Within rev-vdW-DF2, a sheet of ReAg2Cl6 (space group R-3, No. 148) (2 layers) is found to have a mean distance to the nearest neighbour of 2.414 Å, a height between the outermost atoms of 8.363 Å and a mean spacing of the layers of 5.471 Å.